Simulation summary

Formula & Case & Theory & Remark & Adatom binding energy Eb, free-atom reference (positive = bound) [eV] \\
\hline
Zn_1 on clean InP(110) & unreacted with the surface & rev-vdW-DF2 & the same calculation in r2SCAN+rVV10 missed its lab check; the intact adatom is only metastable & 0.75 \\